{"compound": "unsupported (100) nanosheet comprising 7 cationic layers of orthorhombic Pca21-ZrO₂", "system": "polar along c, both faces bare", "method": "r²SCAN+rVV10", "remark": "not checked against measurements", "surface stress fxx (x along the 5.06 Å cell edge, tensile > 0) [N/m]": 0.82, "diagonal component of the surface stress tensor perpendicular to the 5.06 Å lattice vector (tension taken as positive) [N/m]": 0.80, "magnitude of the shear component of the surface stress along the 5.06 Å axis [N/m]": 0.03}
{"compound": "vacuum-separated Hf₀.₅Zr₀.₅O₂ (100) slab containing 6 cation planes and constructed from the antipolar orthorhombic structure (space group Pbca)", "system": "1 H₂O adsorbed on each side of the slab per 27 Å² cell, Hf and Zr on alternating planes, indexed to a 10.0 × 5.2 × 5.1 Å bulk cell", "method": "r²SCAN+rVV10", "remark": "not checked against measurements", "surface stress fxx (x along the 5.06 Å cell edge, tensile > 0) [N/m]": -2.82, "diagonal component of the surface stress tensor perpendicular to the 5.06 Å lattice vector (tension taken as positive) [N/m]": 0.43, "magnitude of the shear component of the surface stress along the 5.06 Å axis [N/m]": 0.01}